Simulation summary

compound	system	functional	remark	bond dissociation energy at 0 K [eV]
gas-phase dissociation AlMe(NHtBu) → Al(NHtBu) + CH3	-	CCSD(T)//ωB97X-D3(BJ)	not checked against measurements	1.64
gas-phase dissociation Mo(tBu)F5 → MoF5 + tBu	-	r2SCAN-D4//ωB97X-D3(BJ)	not checked against measurements	1.10
gas-phase dissociation In(EtCp)Me2 → InMe2 + EtCp	-	B2GP-PLYP-D3(BJ)//ωB97X-D3(BJ)	not checked against measurements	2.67
gas-phase dissociation TeEt2 → TeEt + C2H5	-	r2SCAN-D4//ωB97X-D3(BJ)	not checked against measurements	1.93
removal of one chlorine atom from an isolated SnCl3(OSiH3) molecule to leave SnCl2(OSiH3)	-	ωB97M-V//ωB97X-D3(BJ)	not checked against measurements	3.60
gas-phase dissociation Zr(NCO)(OMe)3 → Zr(OMe)3 + NCO	-	r2SCAN-D4//ωB97X-D3(BJ)	not checked against measurements	5.10
removal of one hydrogen atom from an isolated AsH2Br molecule to leave AsHBr	-	CCSD(T)//ωB97X-D3(BJ)	not checked against measurements	2.94
S(NH2)2 → H2NS + NH2 (gas phase)	-	ωB97M-V//ωB97X-D3(BJ)	not checked against measurements	2.55
removal of one fluorine atom from an isolated XeF4 molecule to leave XeF3	-	ωB97M-V//ωB97X-D3(BJ)	not checked against measurements; unsure, as CCSD(T) disagrees	2.15
gas-phase dissociation WF5(SMe) → WF5 + SMe	-	ωB97M-V//ωB97X-D3(BJ)	not checked against measurements	2.13
the gas-phase dissociation CH2=C=O → CO + CH2	parent molecule: ketene	ωB97M-V//ωB97X-D3(BJ)	not checked against measurements	3.41
removal of one fluorine atom from an isolated IrOF3 molecule to leave IrOF2	-	r2SCAN-D4//ωB97X-D3(BJ)	not checked against measurements	3.21
gas-phase dissociation SnMe2Et → SnMe2 + C2H5	-	PBE0-D3(BJ)//ωB97X-D3(BJ)	not checked against measurements	1.48
Pt(CO)2(NH3) → Pt(CO)2 + NH3 (gas phase)	-	PBE0-D3(BJ)//ωB97X-D3(BJ)	not checked against measurements	0.51
removal of one chlorine atom from an isolated CoCl(CO)3 molecule to leave Co(CO)3	-	PBE0-D3(BJ)//ωB97X-D3(BJ)	not checked against measurements; a ground state's spin is unsure	3.46
removal of one hydrogen atom from an isolated WH5 molecule to leave WH4	-	B2GP-PLYP-D3(BJ)//ωB97X-D3(BJ)	not checked against measurements	2.29
gas-phase dissociation Ir(NMe2) → Ir + NMe2	-	CCSD(T)//ωB97X-D3(BJ)	not checked against measurements	2.89
gas-phase dissociation Mg(iPr)Cl → Mg(iPr) + Cl	-	r2SCAN-D4//ωB97X-D3(BJ)	not checked against measurements	4.76
the gas-phase dissociation LaMe2(OH) → LaMe(OH) + CH3	-	r2SCAN-D4//ωB97X-D3(BJ)	not checked against measurements	2.38
IrF(CO)2 → IrF(CO) + CO (gas phase)	-	PBE0-D3(BJ)//ωB97X-D3(BJ)	not checked against measurements; includes a large, rough spin-orbit shift	2.68
removal of one hydrogen atom from an isolated TeHCl molecule to leave TeCl	-	B2GP-PLYP-D3(BJ)//ωB97X-D3(BJ)	not checked against measurements	2.47
removal of one hydrogen atom from an isolated SiHFBr2 molecule to leave SiFBr2	-	ωB97M-V//ωB97X-D3(BJ)	not checked against measurements	3.91
SiH2(C2H4) → SiH2 + C2H4 (gas phase)	-	CCSD(T)//ωB97X-D3(BJ)	not checked against measurements	1.85
TaCl(OH) → TaCl + OH (gas phase)	-	PBE0-D3(BJ)//ωB97X-D3(BJ)	not checked against measurements; includes a large, rough spin-orbit shift; a ground state's spin is unsure	5.71
removal of one hydrogen atom from an isolated InH2(NH3) molecule to leave InH(NH3)	-	B2GP-PLYP-D3(BJ)//ωB97X-D3(BJ)	not checked against measurements	1.52
removal of one chlorine atom from an isolated CrO2Cl2 molecule to leave CrO2Cl	-	PBE0-D3(BJ)//ωB97X-D3(BJ)	not checked against measurements; the double hybrid and the other functionals disagree	2.91
gas-phase dissociation Pt(MeCp) → Pt + MeCp	-	B2GP-PLYP-D3(BJ)//ωB97X-D3(BJ)	not checked against measurements; a ground state's spin is unsure	2.79
removal of one iodine atom from an isolated NbI3 molecule to leave NbI2	-	B2GP-PLYP-D3(BJ)//ωB97X-D3(BJ)	not checked against measurements	3.08
gas-phase dissociation Ti(vinyl)4 → Ti(vinyl)3 + C2H3	-	PBE0-D3(BJ)//ωB97X-D3(BJ)	not checked against measurements	2.54
gas-phase dissociation tmeda → (CH3)2NCH2CH2N(CH2)CH3 + H	parent molecule: tetramethylethylenediamine	CCSD(T)//ωB97X-D3(BJ)	not checked against measurements	3.90
removal of one hydrogen atom from an isolated AsH(CF3) molecule to leave As(CF3)	-	ωB97M-V//ωB97X-D3(BJ)	not checked against measurements	2.94
the gas-phase dissociation GeMe3 → GeMe2 + CH3	-	r2SCAN-D4//ωB97X-D3(BJ)	not checked against measurements; a structure keeps a stray imaginary mode	2.06